Simulation summary

ωB97M(2)//PBE0-D3(BJ) gives the gas-phase reaction Ag(hfac) + H2O → Ag(OH) + Hhfac (hfac: hexafluoroacetylacetonato) (remark: not checked against measurements) a reaction enthalpy ΔHr at T = 298 K of 126.9 kJ/mol.
RPBE on rescaled rev-vdW-DF2 geometries predicts that boron replacing one host atom in the outermost plane of the molybdenum (110) surface (remark: the same calculation in rev-vdW-DF2 missed its lab check on pure metals) has a formation energy of substitutional B at the Mo site relative to BH3(g) − 3/2 H2(g) and Mo(s) of -0.23 eV and a segregation energy E_seg with respect to the same type of site at a depth of 4.4 Å (negative if this site is favoured) of -1.28 eV.
rev-vdW-DF2 gives one P atom filling a single Ti vacancy 1.0 Å beneath the Si-terminated (111) facet of TiSi2 (C54) (c > b > a cell setting, P does not stay on the site when relaxed) (remark: this method missed its lab check on pure metals; the clean surface is partly reconstructed; metastable, as the impurity lies lower away from the site) a formation energy of substitutional P at the Ti site relative to PH3(g) − 3/2 H2(g) and Ti(s) of 1.79 eV and a segregation energy E_seg with respect to the same type of site at a depth of 4.7 Å (negative if this site is favoured) of -1.79 eV.
transition-state theory on r2SCAN+rVV10 predicts that one HF molecule in hydrogenated amorphous silicon carbonitride (a-SiCN:H, 39 at.% H, Si36N22C28H54 cell) (at one supercell's bottleneck, with a closest H–H contact of 1.88 Å and its centre 1.91 Å from the nearest atom of the empty host) (remark: not checked against measurements; the glass is a bond-switching model; may hold only below about 10^-1 Pa; for the intact gas, which may also react with the glass; uncertain by an order of magnitude or more; a real film may be far more permeable) has a common logarithm of that cell's permeation coefficient in mol/(m s Pa) for a dilute gas at 25 °C of -11.2.
r²SCAN predicts that tungsten incorporated on the hafnium sublattice in monoclinic hafnium dioxide (No. 14) (q = +2) has a smallest eigenvalue of the on-site force-constant matrix of W of 35.9 eV/Å², a middle eigenvalue of the on-site force-constant matrix of W of 37.8 eV/Å² and an on-site IFC of W (stiffest axis) of 39.6 eV/Å².
PBEsol on rescaled r2SCAN geometries predicts that an unsupported 0.44-nm-thick nanosheet with (100) faces, made of Ru2Si (No. 62) (10 atomic planes, Ru termination top and bottom, bulk-truncated d12(Ru–Si) = 0.18 Å, 300 K, I ∥ [001]) (remark: not checked against measurements; functionals differ widely on its moments) has a ballistic conductance per unit width at E − EF = -0.2 eV of 3.01 G₀/nm, a ballistic conductance per unit width at E − EF = -0.1 eV of 3.04 G₀/nm, a ballistic conductance per unit width at E − EF = +0.1 eV of 2.20 G₀/nm and a ballistic conductance per unit width at E − EF = +0.2 eV of 2.32 G₀/nm.
transition-state theory on ωB97M-V//PBE0-D3(BJ) gives the gas-phase reaction Ru(allyl)2(CO)2 + NH3 → Ru(allyl)(NH2)(CO)2 + propene (remark: not checked against measurements; the saddle lies below the separated products; the barrier from the reactants' complex may be much higher) a log10 of the pseudo-first-order rate coefficient (s⁻¹) at 200 °C under 100 Pa of the co-reactant of -6.8, a log10 of the pseudo-first-order rate coefficient (s⁻¹) at 300 °C under 100 Pa of the co-reactant of -5.2 and a log10 of the pseudo-first-order rate coefficient (s⁻¹) at 400 °C under 100 Pa of the co-reactant of -4.1.
DD-PBE0 on HSE06 geometries gives interstitial carbon complexed with interstitial carbon in 4H-silicon carbide (No. 186) (4H polytype, charge +1, spin 1/2, about Cs symmetry, nucleus: Si with 4 C at 1.86 to 1.89 Å, 2.8 Å from the atom with the most spin) a net spin within the atom's Voronoi cell of 0.020 electrons.
HSE06 on r2SCAN geometries predicts that GaN:Mg (P6₃mc) with [Mg] = 9.2×10²⁰ cm⁻³ (2.08% of Ga sites) (periodically doped with neutral impurities, r2SCAN cell parameters from before doping, excluding SOC) (remark: not checked against measurements) has a Fermi energy measured down from the top of the valence band in the dopant-free host with as many holes and a uniform neutralizing background of 0.148 eV.
harmonic transition-state theory on RPBE//rev-vdW-DF2 gives the reaction Ru(dmbd)(CO)3* → Ru(CH3C(CH)C(CH2)CH3)(CO)3* + H* on Ru(0001) precovered with 7.5 NH per nm² (1.59 nm² cell, dmbd: 2,3-dimethylbutadiene) (remark: may be too fast, as any rise to the separated fragments isn't counted) a log10 of the unblocked reaction probability per gas-surface encounter at 300 °C (no blocking by the layer) of -19.3.
ωB97M-V/SMD//B3LYP-D4 with 12 explicit outer waters predicts that the aqueous-phase ligand substitution [Zn(H2O)6]²⁺ + CH3S⁻ → [Zn(CH3S)(H2O)4]⁺ + 2 H2O (ligand, in any protonation state: methanethiolate) (remark: this method missed its lab check; the method's mean absolute error on like measurements is 1.8 log units; a structure keeps a stray imaginary mode) has a log10 of the association constant at 25 °C of 6.9 and a standard reaction Gibbs energy at 25 °C of -39.3 kJ/mol.
HSE06 (relaxed in HSE06) + transition-state theory with r2SCAN prefactors gives V_O in a-In-Ga-Zn-O (In:Ga:Zn = 1:1:2) (number of atoms: 162, sample index: 7) (remark: a learned potential made the glass; not checked against measurements; corrected for the glass's own relaxation) a lg(D / cm² s⁻¹) at 100 °C, Fermi level at EC, with trapping at charge 0 of -21.1, a lg(D / cm² s⁻¹) at 200 °C, Fermi level at EC, with trapping at charge 0 of -16.8, a lg(D / cm² s⁻¹) at 300 °C, Fermi level at EC, with trapping at charge 0 of -14.2 and a lg(D / cm² s⁻¹) at 400 °C, Fermi level at EC, with trapping at charge 0 of -12.4.
transition-state theory on optB88-vdW//r2SCAN+rVV10 gives MoCl5 adsorbed on a full inhibitor layer of acetic acid (bound by AcOH → C2H3O2* + ½ H2; 7.2 per nm²), less one molecule per cell, on clean (111) surface of platinum (supercell area of 1.67 nm²) (remark: not checked against measurements; each molecule is taken to wait as the bound ion; the adsorbed precursor is ionized, so this holds only at about one per cell; with estimated vibrations) an Arrhenius activation energy for molecular desorption (400 °C) of 1.32 eV, a log10(k_des/s⁻¹) for molecular desorption at 250 °C of 4.1, a log10(k_des/s⁻¹) for molecular desorption at 400 °C of 7.0 and a log10(k_des/s⁻¹) for molecular desorption at 550 °C of 8.8.
PBEsol ΔSCF on r2SCAN+rVV10 geometries gives a Cl atom (in Cl3HOTa; bonded to Ta; accepting an H bond from O; one of 2 alike) of the adsorbed product of the step O-TaCl4* + H2O → O-TaCl3(OH)* + HCl (earlier: TaCl5 binds at O-H and loses Cl as HCl) on am-InGaZnO4 with a surface OH concentration of 6.9 per nm² (0.86 nm⁻² coverage) (remark: not checked against measurements; one small patch, and a learned potential made the glass; the surface is metastable, as it has a lower form; the product may have lower forms) a Cl 2p3/2 binding energy minus the mean 2p3/2 binding energy of the inequivalent Cl atoms bonded to Ta in gaseous TaCl5 of -2.42 eV.
LDA gives Ca and Zr co-doped wurtzite GaN (4.17% and 4.17% of cation sites, respectively) (no applied stress, one SQS realization with cell contents Ga44Ca2Zr2N48) (remark: not checked against measurements) a vL along c at constant D of 7.64 km/s.
ωB97M-V/SMD//B3LYP-D4 predicts that wet-chemical oxidation of the Ge–Ge bond in the germanium model Ge(GeH3)F2-GeH3 with aqueous H2O2 as the oxidant (3 more waters included explicitly, 1 mol dm⁻³ etchant, oxidation proceeds stepwise) (remark: this method missed its lab check; ωB97M-V's barriers for Ge and SiGe are far above those from measured etch rates) has a gas-phase electronic energy component of the Gibbs free energy of activation at 25 °C of 10.1 kJ/mol, a solvation contribution to the Gibbs free energy of activation (implicit solvent, 25 °C) of 50.0 kJ/mol, a ΔZPE term of the free-energy barrier ΔG‡ at 25 °C of 2.2 kJ/mol, a thermal enthalpy contribution to the Gibbs free energy of activation at 25 °C of -1.2 kJ/mol and a −TΔ‡S (25 °C) of 57.7 kJ/mol.